{"formula": "CdSiPBi", "sg": "I212121", "xc": "hybrid DFT (HSE06)", "calculated smallest direct gap [eV]": 0.353}